Task: estimate the HSE06 result for Ga5 Ni1 Pd1 Sr1 [Imm2] (remark: doubtful: it includes the strain energy of another functional's geometry).
Answer: formation energy per atom -0.55 eV atom⁻¹

Q: What does WC give for Al4 Ge2 Rh1 Y2 [I4/mmm] (remark: doubtful: it includes the strain energy of another functional's geometry)?
A: The formation energy per atom is -0.80 eV atom⁻¹.

Q: What does rev-vdW-DF2 give for silver tricyanomethanide [Ima2]?
A: The formation energy per atom is 0.47 eV atom⁻¹.

Task: estimate the LDA result for Ag8Ge [I4/mmm] (remark: doubtful: it includes the strain energy of another functional's geometry).
Answer: formation energy per atom 0.06 eV atom⁻¹

Q: What does r²SCAN give for Al2 Ir1 Ti1 [I4̄m2]?
A: The formation energy per atom is -0.73 eV atom⁻¹.

Q: What does SG4 give for Ti3GaN [P4/mbm] (remark: doubtful: it includes the strain energy of another functional's geometry)?
A: The formation energy per atom is -1.09 eV atom⁻¹.

Task: estimate the MACE-MPA-0 (machine-learned potential) result for Rh2Co8Pt [C2/m].
Answer: formation energy per atom 0.01 eV atom⁻¹

Q: What does LDA give for Cl1 Cu1 I1 [C2/m] (remark: doubtful: it includes the strain energy of another functional's geometry)?
A: The formation energy per atom is -0.56 eV atom⁻¹.

Task: estimate the HSE06 result for Al1 B2 N2 P1 [P3m1] (remark: doubtful: it includes the strain energy of another functional's geometry).
Answer: formation energy per atom -0.50 eV atom⁻¹

Q: What does HSE06 give for Mo1 Nb2 Ta1 W2 [Cmmm] (remark: doubtful: it includes the strain energy of another functional's geometry)?
A: The formation energy per atom is -0.06 eV atom⁻¹.

Task: estimate the PET-MAD-S 1.6 (machine-learned potential) result for a sheet of TaMoS2Se2 [P2/m] (1 layer) (remark: doubtful: it includes the strain energy of another functional's geometry).
Answer: formation energy per atom -0.96 eV atom⁻¹

Task: estimate the BEEF-vdW result for Fe2 Pt5 Rh2 [Fmmm] (remark: doubtful: it includes the strain energy of another functional's geometry).
Answer: formation energy per atom -0.13 eV atom⁻¹

Q: What does PET-MAD-S 1.6 (machine-learned potential) give for Ca1 Pd1 Sn2 [Cmcm]?
A: The formation energy per atom is -0.68 eV atom⁻¹.

Task: estimate the MS-PBEl result for La3 Rh1 Sn2 Zn3 [P6̄2m] (remark: doubtful: it includes the strain energy of another functional's geometry).
Answer: formation energy per atom -0.66 eV atom⁻¹

Q: What does LDA give for a sheet of Ge3S2I2 [C2/m] (1 layer) (remark: doubtful: it includes the strain energy of another functional's geometry)?
A: The formation energy per atom is -0.40 eV atom⁻¹.

Q: What does GGA-PBEsol give for TiNb2Ga2 [P4/mbm]?
A: The formation energy per atom is -0.41 eV atom⁻¹.

Q: What does vdW-DF2 give for Ag8 Hf1 [I4/mmm] (remark: doubtful: it includes the strain energy of another functional's geometry)?
A: The formation energy per atom is 0.17 eV atom⁻¹.

Q: What does r²SCAN give for Ga3 Y1 [Pm3̄m]?
A: The formation energy per atom is -0.55 eV atom⁻¹.

Task: estimate the PET-MAD-S 1.6 (machine-learned potential) result for N1 Ti1 W1 [I4₁md].
Answer: formation energy per atom -0.85 eV atom⁻¹

Q: What does r2SCAN+rVV10 give for a sheet of HfTaSe [P4/nmm] (1 layer) (remark: doubtful: it includes the strain energy of another functional's geometry)?
A: The formation energy per atom is -0.81 eV atom⁻¹.

Task: estimate the HSE06 result for Co2 Pd1 Ti2 [P4/mbm] (remark: doubtful: it includes the strain energy of another functional's geometry).
Answer: formation energy per atom -0.22 eV atom⁻¹

Q: What does MS-PBEl give for Al1 N2 W1 [P3m1] (remark: doubtful: it includes the strain energy of another functional's geometry)?
A: The formation energy per atom is -0.57 eV atom⁻¹.

Task: estimate the SCAN result for Bi2 O2 Sr5 [P4/mmm].
Answer: formation energy per atom -1.91 eV atom⁻¹

Q: What does vdW-DF-C09 give for LiInSi₂O₆ pyroxene (remark: doubtful: it includes the strain energy of another functional's geometry)?
A: The formation energy per atom is -2.48 eV atom⁻¹.

Q: What does SevenNet-l3i5 (machine-learned potential) give for CsNa2F3 [Immm]?
A: The formation energy per atom is -2.71 eV atom⁻¹.

Q: What does HSE06 give for Li2 S2 Si1 Te2 Zn1 [C2]?
A: The formation energy per atom is -0.84 eV atom⁻¹.

Q: What does GGA-PBEsol give for F2 O3 Sr2 Ti1 [P4/nmm]?
A: The formation energy per atom is -3.44 eV atom⁻¹.

Q: What does optB86b-vdW give for B2 Ga2 O7 Sr1 [R32] (remark: doubtful: it includes the strain energy of another functional's geometry)?
A: The formation energy per atom is -2.48 eV atom⁻¹.

Q: What does HSE06 give for Ba1 Si1 Te3 [P1̄] (remark: doubtful: it includes the strain energy of another functional's geometry)?
A: The formation energy per atom is -0.87 eV atom⁻¹.

Task: estimate the OFR2 result for Co8C3N [C2/m] (remark: doubtful: it includes the strain energy of another functional's geometry).
Answer: formation energy per atom 0.02 eV atom⁻¹

Task: estimate the PET-MAD-S 1.6 (machine-learned potential) result for B1 Cu2 Ga1 S1 Se3 [Pm].
Answer: formation energy per atom -0.39 eV atom⁻¹

Q: What does PET-OMat-S (machine-learned potential) give for Sc4SnBiN2 [P-6m2]?
A: The formation energy per atom is -1.24 eV atom⁻¹.